Simulation summary

Calculations on RhSn2 intermetallic in #140 (+2% biaxial strain in the (110) plane, other dimensions held) with MGGAC yield a density of states within about 0.2 eV of the Fermi energy of 0.404 states/eV per atom.
Calculations on the zirconium platinum boride Zr2Pt6B in #225 (on the lattice of V2Pt6B) with WC yield a density of states within about 0.2 eV of the Fermi energy of 1.111 states/eV per atom.
Calculations on NiGeS3 in #162 with PBEsol+SOC (remark: doubtful) yield a density of states within about 0.2 eV of the Fermi energy of 0.655 states/eV per atom.
With r²SCAN, we obtain for W4Mo3 intermetallic in #139 (+1% uniaxial strain along [110]) (remark: doubtful) a density of states within about 0.2 eV of the Fermi energy of 0.442 states/eV per atom.
Calculations on Pt4S in P-421c (at 2.5 GPa) with GGA-PBEsol yield a density of states within about 0.2 eV of the Fermi energy of 0.500 states/eV per atom.
Calculations on Zr3Ti3Ir2 intermetallic in #155 with PBEsol+SOC yield a density of states within about 0.2 eV of the Fermi energy of 1.234 states/eV per atom.
With TM, we obtain for the hafnium niobium tungsten carbide Hf2Nb2WC5 in #160 (+1.6% biaxial strain in the (0001) plane, other dimensions held) a density of states within about 0.2 eV of the Fermi energy of 0.278 states/eV per atom.
Calculations on PdPtAuZn intermetallic in #139 with GGA-PBEsol yield a density of states within about 0.2 eV of the Fermi energy of 0.367 states/eV per atom, a shear modulus (VRH average) of 47.85 GPa, an E_VRH of 132.7 GPa, an elastic stiffness c11 of 257.9 GPa, an elastic stiffness c12 of 138.0 GPa and an elastic stiffness c13 of 188.6 GPa.
With r²SCAN, we obtain for BaSrNi2Zn2Ge4 in C222 a density of states within about 0.2 eV of the Fermi energy of 0.471 states/eV per atom.
Calculations on the yttrium nickel zinc germanide Y2Ni3ZnGe4 in #115 (at 12 GPa) with GGA-PBEsol yield a density of states within about 0.2 eV of the Fermi energy of 0.324 states/eV per atom.
Calculations on Hf2CrNi intermetallic in #123 with DFT-LDA yield a density of states within about 0.2 eV of the Fermi energy of 1.052 states/eV per atom, a mean carrier speed at the Fermi energy of 3.054 10⁵ m/s, a spin polarisation near the Fermi level of -15.38 % and a largest atomic spin magnetic moment of 0.922 μ_B.
Calculations on Pd2Au2In3Sn intermetallic in #25 with SOGGA yield a density of states within about 0.2 eV of the Fermi energy of 0.333 states/eV per atom.
With r²SCAN, we obtain for B4NP2Sb in Pmm2 a density of states within about 0.2 eV of the Fermi energy of 0.040 states/eV per atom.
Calculations on rock-salt TaC in Fm-3m with GGA-PBEsol yield a density of states within about 0.2 eV of the Fermi energy of 0.304 states/eV per atom and a mean carrier speed at the Fermi energy of 9.812 10⁵ m/s.
With HSE, we obtain for the lanthanum yttrium boride LaY2B6 in #166 (+1% biaxial strain in the (0001) plane) a density of states within about 0.2 eV of the Fermi energy of 0.318 states/eV per atom.
Calculations on V2NiRh in Cmcm (+3% uniaxial strain along [100], other dimensions held) with r²SCAN yield a density of states within about 0.2 eV of the Fermi energy of 1.041 states/eV per atom and a tension-positive uniaxial stress of 7.992 GPa.
With r2SCAN+SOC, we obtain for the niobium carbide Nb3C2 in #127 a density of states within about 0.2 eV of the Fermi energy of 0.437 states/eV per atom.
With r²SCAN, we obtain for the niobium gold carbide Nb2AuC in #194 a density of states within about 0.2 eV of the Fermi energy of 0.514 states/eV per atom.
With rev-vdW-DF2, we obtain for TiSn2Te2Se4 in #12 (-1% biaxial strain in the (001) plane) a density of states within about 0.2 eV of the Fermi energy of 0.635 states/eV per atom, a strain-induced change in total energy of 0.941 meV/atom and an average in-plane stress (tensile positive) of -0.570 GPa.
With rev-vdW-DF2, we obtain for B4N2PSb in #8 (-2% biaxial strain in the (100) plane) a density of states within about 0.2 eV of the Fermi energy of 0.108 states/eV per atom and an average in-plane stress (tensile positive) of -7.745 GPa.
With DFT-LDA, we obtain for FeRh4AuGa2 in P4/mmm (-1.5% biaxial strain in the (001) plane) a density of states within about 0.2 eV of the Fermi energy of 0.732 states/eV per atom, a spin polarisation near the Fermi level of 14.54 %, a largest atomic spin magnetic moment of 2.886 μ_B, a magneto-crystalline anisotropy energy per atom (positive values indicate an easy axis) of 0.120 meV/atom, a magneto-crystalline anisotropy energy (MAE) per volume (positive values favour an easy axis) of 1.435 MJ/m³ and a local orbital moment on the most magnetic species of 0.075 μ_B.
With HSE, we obtain for RuRhNiCo intermetallic in #35 (remark: doubtful: the cell isn't fully relaxed) a density of states within about 0.2 eV of the Fermi energy of 0.515 states/eV per atom, a spin polarisation near the Fermi level of -43.33 % and a largest atomic spin magnetic moment of 2.298 μ_B.
Calculations on the titanium cobalt arsenide TiCo2As2 in #164 (+0.5% uniaxial strain along [1-100]) with DFT-LDA yield a density of states within about 0.2 eV of the Fermi energy of 0.871 states/eV per atom.
With GGA-PBEsol, we obtain for PtNi2 intermetallic in #164 (on the lattice of CoNi2) a density of states within about 0.2 eV of the Fermi energy of 1.374 states/eV per atom, a mean carrier speed at the Fermi energy of 3.258 10⁵ m/s, a spin polarisation near the Fermi level of -67.91 %, a largest atomic spin magnetic moment of 0.641 μ_B, a magneto-crystalline anisotropy energy per atom (positive values indicate an easy axis) of 0.173 meV/atom and a magneto-crystalline anisotropy energy (MAE) per volume (positive values favour an easy axis) of 2.671 MJ/m³.
Calculations on ZrScC4 in P6/mmm with HSE yield a density of states within about 0.2 eV of the Fermi energy of 0.227 states/eV per atom, a shear modulus (VRH average) of 123.5 GPa, an E_VRH of 321.6 GPa, an elastic stiffness c11 of 478.9 GPa, an elastic stiffness c12 of 230.0 GPa and an elastic stiffness c13 of 185.6 GPa.
With HSE, we obtain for V4PbC2As in P-6m2 (on the lattice of V4GaC2As) a density of states within about 0.2 eV of the Fermi energy of 0.457 states/eV per atom.
Calculations on germanium carbide in #187 with optB88-vdW yield a density of states within about 0.2 eV of the Fermi energy of 0.375 states/eV per atom and a mean carrier speed at the Fermi energy of 9.734 10⁵ m/s.
Calculations on HfNi2Al5 in I4/mmm with r²SCAN yield a density of states within about 0.2 eV of the Fermi energy of 0.288 states/eV per atom.
With SCAN, we obtain for Cu2AuAl intermetallic in #123 (on the lattice of Pd2AuAl) a density of states within about 0.2 eV of the Fermi energy of 0.268 states/eV per atom and a mean carrier speed at the Fermi energy of 9.205 10⁵ m/s.
With HSE, we obtain for PtAg3 in Pm-3m (remark: doubtful: the k-mesh, or the interpolation on it, may be too coarse) a density of states within about 0.2 eV of the Fermi energy of 0.251 states/eV per atom and a mean carrier speed at the Fermi energy of 11.45 10⁵ m/s.
With HSE, we obtain for Ni2Ag2In5Bi intermetallic in #156 a density of states within about 0.2 eV of the Fermi energy of 0.368 states/eV per atom.
Calculations on Ba4Pt intermetallic in #221 (+1.5% biaxial strain in the (001) plane) with r²SCAN yield a density of states within about 0.2 eV of the Fermi energy of 0.758 states/eV per atom, a strain-induced change in total energy of 2.514 meV/atom and an average in-plane stress (tensile positive) of 0.501 GPa.